DFT results

With PET-MAD-S 1.6 (machine-learned potential), we obtain for LaLiCu₂Ni₂ (P-3m1, no. 164) ((10-10) plane strained biaxially by +2%) an E_strain of 3.693 meV/atom and a ⟨σ∥⟩ (tension positive) of 1.970 GPa.